With transition-state theory on r2SCAN+rVV10, we obtain for the reaction Ru(EtCp)2 → Ru(EtCp)* + EtCp* (Ru(EtCp)2 = bis(ethylcyclopentadienyl)ruthenium) at a full inhibitor layer of 3-hexyne (bound by hexyne → C6H9* + ½ H2; 3.4 per nm²), less one molecule per cell, on clean Co(0001) (surface cell area 1.47 nm², p = 10 Pa) (remark: not checked against measurements; from a constrained structure, not a true saddle; with estimated vibrations) a log10 of the first-order pre-exponential factor for reaction of the adsorbed species in s⁻¹ at 250 °C of 13.1 and a log10 k_fwd (k_fwd in s⁻¹, adsorbed reactant) at 250 °C of -13.5.

Calculations on As_Si at the (111) extrinsic stacking fault in cubic elemental silicon (Fd-3m) (net charge +1 e) with r2SCAN (VASP) (remark: not checked against measurements) yield a ΔE_seg (site adjacent to the fault plane, nearest position, negative = segregation favored) of 0.018 eV and an E_seg at the most stable site near the fault, negative for binding of -0.021 eV.

With r2SCAN-D4/SMD//B3LYP-D4, we obtain for the aqueous cleavage of the Ge-O bond of GeF3-OGe(OH)3 (a cluster model of GeO2) by HF with H3O⁺ (3 further explicit waters, etchant at 1 mol/L, its parts already together, associative path) (remark: this method missed its lab check) a Gibbs energy of activation at 25 °C taken as the largest increase from the reactants or any preceding minimum of 39.3 kJ/mol and a log10 of the per-bond transition state theory rate in s⁻¹ at 25 °C with 1 M preformed etchant complex of 5.9.

With r2SCAN, we obtain for cleavage on the (310) plane of Mo (Im-3m) (cut between atomic planes 1.00 Å apart) (remark: r2SCAN probably overstates the clean faces' magnetism) a normal traction Tn at rigid opening δ = 1.4 Å of 27.2 GPa, a normal traction Tn at rigid opening δ = 1.9 Å of 17.7 GPa, a normal traction Tn at rigid opening δ = 2.6 Å of 8.88 GPa and a normal traction Tn at rigid opening δ = 3.6 Å of 3.10 GPa.

With LAK + Boltzmann transport with a constant mean free path, we obtain for hexagonal Ir3 Mo1 (P63/mmc) (crystal structure from r2SCAN) (remark: not checked against measurements) a transverse orbital magnetoresistance Δρ/ρ at Bλ = 100 T nm (averaged over three axes) of 0.84 %, a transverse orbital magnetoresistance Δρ/ρ at Bλ = 1000 T nm (averaged over three axes) of 29 %, a three-axis-averaged longitudinal orbital magnetoresistance at Bλ = 100 T·nm of 0.20 % and a three-axis-averaged longitudinal orbital magnetoresistance at Bλ = 1000 T·nm of 4.6 %.

Calculations on the O-site N dopant in a-InGaZnO4 (parent site O, CN = 3: Ga (1.89 Å), Zn (2.02 Å), In (2.18 Å)) with r2SCAN (remark: a learned potential made the glass; not checked against measurements, and a related check on crystals missed; a single hole may be bound too weakly; one site in one model) yield a U_eff of 0.67 eV.

With ωB97M-V//ωB97X-D3(BJ), we obtain for gaseous CrS (name: chromium monosulfide) (remark: not checked against measurements; spin-contaminated) an IE_v of 7.66 eV, an adiabatic ionization energy (AIE) of 7.65 eV, an EA_vert of 1.66 eV, an adiabatic electron affinity of 1.66 eV and a VDE (anion) of 1.67 eV.

Calculations on the reaction O(g) → O(surface) on initially bare Cu(100), after adsorbing 1.0 O per nm² (1.01 nm² cell) with r2SCAN+rVV10 (remark: this method missed its lab check) yield an average reaction energy from zero to this coverage of -5.14 eV.

Calculations on the surface reaction CH3NC(CH2)NCH3_ads → CH3NC(CH2)NCH2_ads + H_ads on single-crystal Ru(10-11) with optB88-vdW//rev-vdW-DF2 (remark: the same calculation in rev-vdW-DF2 missed its lab check) yield a barrier height from the adsorbed reactant to the transition state of 0.70 eV.

With HSE06 ΔSCF on r2SCAN geometries, we obtain for a Zn atom (neighbours O at 1.99, 2.01, 2.07, 2.13 and 2.14 Å; nearest metal Ga at 2.88 Å) in In-Ga-Zn oxide (amorphous, 2:2:1 metal atomic ratio) (defect-free, melt-quenched sample 5) (remark: not checked against measurements; a learned potential made the glass) a Zn 2p core-level binding energy shift relative to the Zn average in the defect-free film of 0.26 eV.

With HSE06, we obtain for interstitial Fe in beta-Si3N4 (P63/m) (charge 0, spin 1, about S6 symmetry, nucleus: Si with 4 N at 1.73 to 1.74 Å, 5.76 Å from the atom with the most spin, mean of 6 alike) (remark: the isotropic part lacks core polarization) a smallest-magnitude principal value of the ²⁹Si hyperfine tensor of 0.24 MHz, a ²⁹Si principal hyperfine coupling constant (intermediate in magnitude) of 0.46 MHz and a silicon-29 hyperfine interaction along the principal axis of strongest coupling of 0.53 MHz.

With r2SCAN+rVV10, we obtain for tetragonal (P42/nmc) ZrO2:Ba with Ba at a cation-site fraction of 6.25% and compensating V_O at an O-site fraction of 3.12% (no applied stress, one SQS realization with cell contents Zr30Ba2O62) (remark: the tetragonal cell is distorted, and is tetragonal only on average) a mass per unit volume of 6.040 g cm⁻³ and an effective frequency of the polar lattice vibrations of 232 cm^-1.

With LAK on r2SCAN geometries, we obtain for an O atom (bonded to 1 In, 1 Ga and 1 Zn; to 1 In, 1 Ga and 2 Zn without the defect; 3.54 Å from the defect) at an O vacancy (charge 0; the missing O was bonded to 4 Zn; nearest metals Zn at 1.6 Å, Zn at 1.7 Å, Zn at 1.8 Å, Zn at 1.9 Å and Zn at 2.7 Å) in In-Ga-Zn oxide (amorphous, 1:3:6 metal atomic ratio) (remark: such values missed their lab check; a learned potential made the glass) an oxygen-17 quadrupolar coupling C_Q of 3.16 MHz.

Calculations on a Cl atom (in BCl2; bonded to B; one of 2 alike) of reacted BCl3 (split into CH3BCl2 (with CH3 from the slab, with no bond to the surface) and Cl (on Si)) on amorphous SiO2 with 4.1 Si-CH3 per nm² (coverage 0.69 per nm²) with r2SCAN+rVV10 (remark: one small patch, and a learned potential made the glass; other products may be lower) yield a chlorine–boron bond length of 1.75 angstrom and a perpendicular height above the outermost heavy atom of the adsorbate-free substrate of 2.3 angstrom.

With r2SCAN+rVV10, we obtain for an m-HfO2 (110) slab in vacuum (P21/c, 8 cation layers) (p(1×2) cell, clean slab) (remark: not checked against measurements) a mean cation–O bond length for 2-coordinate O at the surface of 1.98 angstrom, a mean net Bader charge of surface O coordinated to 2 metal atoms of -1.25 e, a mean cation–O bond length for 3-coordinate O at the surface of 2.10 angstrom and a mean net Bader charge of surface O coordinated to 3 metal atoms of -1.31 e.

With B2GP-PLYP-D3(BJ)//ωB97X-D3(BJ), we obtain for the gas-phase dissociative electron attachment e⁻ + SiH2(OEt)2 → SiH2(OEt)⁻ + OEt (remark: not checked against measurements; a structure keeps a stray imaginary mode) an Eth (thermochemical, 0 K) of 3.83 eV.